Calculated properties

Crystal; System; Theory; Remark; Nuclear quadrupole coupling constant C_Q of ⁶⁷Zn [MHz]
a-InGaZnO4 (low density, 5.24 g/cc); "Zn atom (bonded to 3 O; 2.37 Å from the defect) at an O vacancy (charge +2; the missing O was bonded to 1 In and 3 Zn; nearest metals In at 2.2 Å, Zn at 2.3 Å, Zn at 2.4 Å, Zn at 2.5 Å and Ga at 3.6 Å)"; HSE06 on r2SCAN geometries; "such values missed their lab check; a learned potential made the glass; includes a lasting rearrangement of the glass"; 53.3